intermetallic HfZr3Zn2Al6 (R3m) by vdW-DF3-opt1 -> V/N 16.9 Å3/atom